Within optB88-vdW//rev-vdW-DF2, CHCHCH₂O adsorbed on the Co(0001) surface (remark: the same calculation in rev-vdW-DF2 missed its lab check) is found to have a formation energy (against CH4(g), H2O(g) and H2(g)) of 2.97 eV.

substitutional N at the O site in a-InGaZnO with In:Ga:Zn = 2:1:1 (at an O site originally bonded to Ga at 1.84 Å, Zn at 1.86 Å, In at 2.14 Å, Fermi level at the conduction band minimum, against ½N2 and ½O2) was studied in HISS (remark: a learned potential made the glass; not checked against measurements, and a related check on crystals missed; one site in one model), where its formation energy (charge -1) equals 3.61 eV.

CH₃NHCH adsorbed on the Mo(110) surface was studied in r2SCAN+rVV10//rev-vdW-DF2 (remark: the same calculation in rev-vdW-DF2 missed its lab check), where its formation energy (against CH4(g), NH3(g) and H2(g)) equals 1.11 eV.

Pt(CH3)Cp adsorbed on Si-terminated PtSi(011) (axes b < a < c) was studied in r2SCAN+rVV10//rev-vdW-DF2 (remark: the same calculation in rev-vdW-DF2 missed its lab check; the surface itself rearranges), where its formation energy (against Pt(s), CH4(g) and H2(g)) equals 5.98 eV.

an O vacancy near the interface of Al2O3 on GaN(0001) (1.7 Å into the amorphous Al2O3 from interface 2, the N face, (000-1), of GaN against Al2O3, at a site bonded to 3 Al, Fermi level at the VBM of GaN, against O2 molecules) was studied in HSE06 hybrid DFT (remark: one site in one model; the defect moves or rebonds away from this site; not checked against measurements), where its formation energy (charge 0) equals 6.13 eV.

Sc(CH3NC(CH3)NCH2) adsorbed on Sc/Si-terminated ScSi(010) (axes c < a < b) was studied in rev-vdW-DF2 (remark: this method missed its lab check), where its formation energy (against Sc(s), CH4(g), NH3(g) and H2(g)) equals 2.87 eV.

Within RPBE//rev-vdW-DF2, SiF₃/NiSi(111) with mixed Ni/Si termination (remark: the same calculation in rev-vdW-DF2 missed its lab check) is found to have a formation energy (against HF(g), SiH4(g) and H2(g)) of -3.92 eV.

interstitial O in amorphous In-Ga oxide (In:Ga = 1:5) (at a site where it rests at charge 0 as a peroxide ion, with O bonded to Ga at 1.85 Å, Ga at 2.34 Å, and O bonded to Ga at 1.96 Å, In at 2.18 Å, Fermi level at the conduction band minimum, against ½O2) was studied in HSE06 hybrid DFT (remark: a learned potential made the glass; not checked against measurements, and a related check on crystals missed; a single hole may be bound too weakly; one site in one model; includes a lasting rearrangement of the glass), where its formation energy (charge -1) equals -0.08 eV.

O interstitial in low-density amorphous InGaZnO₄ (5.53 g/cm³) (mean over sites, Fermi level at the conduction band minimum, against ½O2) was studied in HSE06 (relaxed in HSE06) (remark: a learned potential made the glass; not checked against measurements, and a related check on crystals missed), where its formation energy (charge 0) equals 0.96 eV, its formation energy (charge -1) equals 0.13 eV and its formation energy (charge -2) equals -1.25 eV.

O-site F in amorphous In-Zn mixed oxide ([In]:[Zn] = 2:1) (at an O site originally bonded to In at 2.05 Å, In at 2.10 Å, In at 2.20 Å, In at 2.34 Å, Fermi level at the conduction band minimum, against ½F2 and ½O2) was studied in HSE06 (relaxed in HSE06) (remark: a learned potential made the glass; not checked against measurements; one site in one model), where its formation energy (charge +1) equals -2.10 eV.

O interstitial in amorphous In-Ga-O (In:Ga = 2:1) (mean over 3 sites with 1 In + 2 Ga around the defect's anion, Fermi level at the conduction band minimum, against ½O2) was studied in HSE06 hybrid DFT (remark: a learned potential made the glass; not checked against measurements, and a related check on crystals missed), where its formation energy (charge -2) equals -0.31 eV.

the cyclo[CH₂CH₂CHCHCH] surface species on nickel (111) was studied in RPBE//rev-vdW-DF2 (remark: the same calculation in rev-vdW-DF2 missed its lab check), where its formation energy (against CH4(g) and H2(g)) equals 5.96 eV.

Within rev-vdW-DF2, [Ru(cyclo-C(CHCH₃)CHCHCHCHCH)(CH₂CHCHCH₂)] adsorbed on the (0001) surface of ruthenium (remark: this method missed its lab check) is found to have a formation energy (against Ru(s), CH4(g) and H2(g)) of 9.09 eV.

Ta(CO)₄ adsorbate on TaSi₂(10-12), Si-terminated was studied in optB88-vdW//rev-vdW-DF2 (remark: the same calculation in rev-vdW-DF2 missed its lab check; the surface itself rearranges), where its formation energy (against Ta(s), CH4(g), H2O(g) and H2(g)) equals 5.64 eV.

Within HSE06 (relaxed in HSE06), one absorbed water molecule (undissociated or split into a hydroxyl pair) in an amorphous oxide with cation ratio In:Ga:Zn = 3:1:1 (mean over sites beside voids, Fermi level at the conduction band minimum, against water vapour) (remark: a learned potential made the glass; not checked against measurements, and a related check on crystals missed; without dispersion) is found to have a formation energy (charge 0, as two hydroxyls) of -0.90 eV and a formation energy (charge 0, as a whole molecule) of -0.42 eV.

CH₂CHCHC adsorbed on C49 TiSi₂(021) with Si termination (a < c < b setting) was studied in r2SCAN+rVV10//rev-vdW-DF2 (remark: the same calculation in rev-vdW-DF2 missed its lab check), where its formation energy (against CH4(g) and H2(g)) equals 4.29 eV.